Computed values

2H-AlN, Ti-on-Al substitution complexed with a Zn-on-Al substitution, charge -1, spin 1/2, about Cs symmetry, nucleus: Al with 4 N at 1.87 to 1.91 Å, 3.19 Å from the atom with the most spin, mean of 2 alike by HSE06 → quadrupole coupling constant CQ(²⁷Al) -2.85 MHz, η_EFG 0.89, atomic spin population (Voronoi partitioning) 0.006 electrons, atomic s spin population ρs (PAW sphere) 0.001 electrons, p-projected spin magnetization within the atom's PAW sphere 0.002 electrons, Nd↑ − Nd↓ in the atom's PAW sphere 0.001 electrons
sapphire (Al2O3), Ag-on-Al substitution, charge 0, spin 1, about C3 symmetry, nucleus: Al with 6 O at 1.85 to 1.97 Å, 2.84 Å from the atom with the most spin, mean of 3 alike by DD-PBE0 on HSE06 geometries → quadrupole coupling constant CQ(²⁷Al) -1.93 MHz, atomic spin population (Voronoi partitioning) -0.004 electrons